When a defect pair of an In-site vacancy and a Ga-on-Zn antisite in indium gallium zinc oxide (InGaZnO4) [#10] (Ga and Zn ordered in rows, charge -2, on the In site with 6 O at 2.15 to 2.21 Å, atom: Ga with 5 O at 1.82 to 2.35 Å, part of the defect) is calculated with HSE06 ΔSCF on r2SCAN geometries (remark: such values missed their lab check, which had only other elements), the Ga 2p BE shift vs. pristine crystal is -0.29 eV.